{"formula": "Ag7Au2Ga2", "sg": "C2/m", "xc": "HSEsol", "calculated band gap Eg [eV]": 0.0}
{"formula": "AgIn5S4Se4", "sg": "P-42m", "case": "Se-site N, 1 in 8", "xc": "PBEsol", "remark": "doubtful: the cell isn't fully relaxed", "substitution energy [eV]": 3.0}
{"formula": "Al2PdPt8", "sg": "C2/m", "case": "(100) surface, 13.3 Å film", "xc": "HISS", "density of electronic states g(E) within roughly 0.2 eV on either side of the Fermi level [states/eV per atom]": 0.400}
{"formula": "AgGeInO4", "sg": "I-4", "xc": "r2SCAN", "remark": "doubtful", "hole effective mass (harmonic mean over directions) [m₀]": 3.473}
{"formula": "Ag8Cu", "sg": "P-1", "case": "(001) surface, 12.2 Å film", "xc": "HSE06", "work function [eV]": 4.0}
{"formula": "B2Mn", "sg": "P6/mmm", "case": "Mn-site Si, 1 in 8", "xc": "HSE06", "remark": "not the ground state", "density of electronic states g(E) within roughly 0.4 eV on either side of the Fermi level [states/eV per atom]": 0.230, "electron spin polarization in an energy window around EF [%]": 45.52, "net magnetic moment of the simulation cell (spin only) [μB]": 21.95, "largest single-site spin moment (m_max) [μB]": 3.316}
{"formula": "Br2Cl4Cs2Te", "sg": "I4/mmm", "case": "neutral vacancy on the Br sublattice, 36-atom cell", "xc": "HSE06", "mean radial displacement of the defect's first coordination shell (positive outward) [angstrom]": -0.265, "largest atomic shift in the host crystal [angstrom]": 0.265}
{"formula": "Al2Ni2Sc", "sg": "P4/nmm", "xc": "r2SCAN+SOC", "density of electronic states g(E) within roughly 0.4 eV on either side of the Fermi level [states/eV per atom]": 0.627}
{"formula": "Co2Fe11NiPt2", "sg": "Pmm2", "xc": "PBEsol", "density of electronic states g(E) within roughly 0.4 eV on either side of the Fermi level [states/eV per atom]": 0.901, "electron spin polarization in an energy window around EF [%]": -51.93, "largest single-site spin moment (m_max) [μB]": 2.786}
{"formula": "HgMgSe3Zn", "sg": "P3m1", "case": "neutral Hg antisite on the Se site (next to 1 Mg and 3 Zn), 24-atom cell, from the pure elements", "xc": "HSE06", "remark": "doubtful: it includes the strain energy of another functional's geometry", "E_form [eV]": 3.8}
{"formula": "tetragonal AgInS2", "xc": "r2SCAN", "unit-cell parameter a [angstrom]": 5.899, "c [angstrom]": 11.32, "experimental value": "a = 5.82 Å (chalcopyrite, 300 K)"}
{"formula": "Ca2Pd4Si3Sn", "sg": "P-4m2", "case": "Si-site Ga (5-fold site), 1 in 12", "xc": "HSE06", "remark": "doubtful: it includes the strain energy of another functional's geometry", "substitution energy [eV]": 0.1}
{"formula": "Ba4LiO12Ru3", "sg": "Im-3m", "case": "neutral vacancy on the O sublattice (next to 1 Li and 1 Ru), 40-atom cell, from the pure elements", "xc": "r2SCAN", "remark": "not the ground state; doubtful: it includes the strain energy of another functional's geometry", "E_form [eV]": 2.1}
{"formula": "Be2HgS4Zn", "sg": "Cm", "xc": "PBEsol", "remark": "without LO-TO splitting", "highest phonon wavenumber at q = 0 (without LO–TO splitting) [cm-1]": 579}
{"formula": "CuIO6Sr", "sg": "P312", "xc": "PBEsol", "elastic stiffness coefficient c44 [GPa]": 40.94, "largest single-site spin moment (m_max) [μB]": 0.916, "Poisson's ratio (Voigt–Reuss–Hill average)": 0.297, "polycrystalline longitudinal sound velocity [km s⁻¹]": 5.471, "polycrystalline shear wave velocity [km s⁻¹]": 2.938, "Debye temperature derived from elastic moduli [K]": 409.3}
{"formula": "MoRh4Pt4", "sg": "I4/mmm", "xc": "r2SCAN", "cell volume per atom [Å3/atom]": 15}
{"formula": "CuAu-ordered CuInS2", "sg": "P-4m2", "case": "In-site Ir, 1 in 8", "xc": "MACE-MPA-0 (machine-learned potential)", "substitution energy [eV]": 2.1}
{"formula": "O7Si2Yb2", "case": "(110)-oriented slab, about 11 Å thick", "xc": "rMS-RPBEl", "remark": "4f levels left out", "valence band maximum below the vacuum level [eV]": 6.4}
{"formula": "HfO4Sn", "sg": "P2/c", "case": "(010) surface, 11.5 Å film", "xc": "LDA", "remark": "doubtful: it includes the strain energy of another functional's geometry", "E_surf [J/m2]": 1.8}
{"formula": "AsHf6Sb2", "sg": "P-62m", "case": "(10-10) surface, 19.4 Å film", "xc": "r2SCAN", "E_surf [J/m2]": 1.4}
{"formula": "H2S2Sr", "sg": "P-3m1", "xc": "HSE06+D3(BJ)", "calculated largest spacing between adjacent energy levels near the Fermi level [eV]": 4.565, "calculated energy gap between occupied and unoccupied states [eV]": 4.565}
{"formula": "AsGe5La8", "sg": "I-4", "case": "neutral vacancy on the Ge sublattice (site 1 of 2), 28-atom cell, from the pure elements", "xc": "MACE-MPA-0 (machine-learned potential)", "E_form [eV]": 2.2}
{"formula": "VSe5", "sg": "Cmcm", "case": "sheet, 1 layer", "xc": "r2SCAN+SOC", "remark": "doubtful: the k-mesh, or the interpolation on it, may be too coarse", "density of electronic states g(E) within roughly 0.2 eV on either side of the Fermi level [states/eV per atom]": 0.111}
{"formula": "GeLa2Ru2Si", "sg": "P4mm", "case": "Si-site Pb, 1 in 4", "xc": "HSE06", "density of electronic states g(E) within roughly 0.4 eV on either side of the Fermi level [states/eV per atom]": 0.573}
{"formula": "CoF6Hf", "sg": "Fm-3m", "case": "neutral vacancy on the Hf sublattice, 32-atom cell, from the pure elements", "xc": "PBEsol", "E_form [eV]": 12.6}
{"formula": "Al5GaNi4Pt2", "sg": "I4mm", "case": "far pair", "xc": "WC", "density of electronic states g(E) within roughly 0.4 eV on either side of the Fermi level [states/eV per atom]": 0.409}
{"formula": "C3NbTi2", "sg": "P-3m1", "case": "neutral vacancy on the Ti sublattice, 24-atom cell", "xc": "HSE06", "density of electronic states g(E) within roughly 0.4 eV on either side of the Fermi level [states/eV per atom]": 0.218}
{"formula": "CuMgPt2Ti2Zn2", "sg": "P-4m2", "case": "neutral vacancy on the Pt sublattice (8-fold site), 32-atom cell, from the pure elements", "xc": "HSE06", "remark": "doubtful: it includes the strain energy of another functional's geometry", "E_form [eV]": 4.0}
{"formula": "Ge5Sn2", "sg": "P-1", "case": "Ge-site Si (site 2 of 5), 1 in 20", "xc": "PET-OMat-S (machine-learned potential)", "substitution energy [eV]": 0.1}
{"formula": "Ca3Ge2In3Ir", "sg": "P-62m", "xc": "PET-OMAD-S (machine-learned potential)", "enthalpy of formation [eV/atom]": -0.6}
{"formula": "Zr2PtNiGe4", "sg": "Pm", "xc": "vdW-DF2", "density of electronic states g(E) within roughly 0.4 eV on either side of the Fermi level [states/eV per atom]": 0.472}
{"formula": "O3Re", "sg": "P6/mmm", "case": "(10-10) surface, 15.4 Å film", "xc": "HSE12s+SOC", "work function [eV]": 7.3, "experimental value": "O3Re (Pm-3m): work function 6.75 eV (film, polycrystalline)"}